* Zn2MgS2Se (space group I-4m2, No. 119): DFT-r2SCAN theoretical direct band gap 2.595 eV
* KAgO2 (space group C2/c): DFT-r2SCAN static dielectric constant 6.2
* Sn2InAu2Sb (space group P-4m2, No. 115): vdW-DF-cx N(E) within ~0.2 eV of EF 0.433 states/eV per atom
* Ge3Si2C3 (space group Fmm2, No. 42): r²SCAN+SOC enthalpy of formation 0.28 eV atom⁻¹